{"compound": "Y₄GaAlO", "space_group": "Cmcm, No. 63", "method": "DFT (r2SCAN)", "λ at the reflectance dip [nm]": 510, "R at the reflectance dip [%]": 43}
{"compound": "Ag2SbSe3", "space_group": "Cmc21", "method": "hybrid DFT (HSE06)", "calculated band-gap energy [eV]": 0.0}
{"compound": "CsCdAsO₄", "space_group": "R3̄, No. 148", "method": "DFT (r2SCAN)", "effective mass of conduction electrons within the a–b plane [m_e]": 0.38, "c-axis electron effective mass [m_e]": 0.71}
{"compound": "Li₄CuNpO₆", "space_group": "C2, No. 5", "method": "r²SCAN shifted to the HSE06 gap", "zero-frequency electronic refractive index": 2.05, "electronic dielectric constant": 4.22, "index of refraction at 589 nm": 2.12, "long-wavelength Δn": 0.165, "optical birefringence at 589 nm": 0.190, "Abbe number (νd)": 20}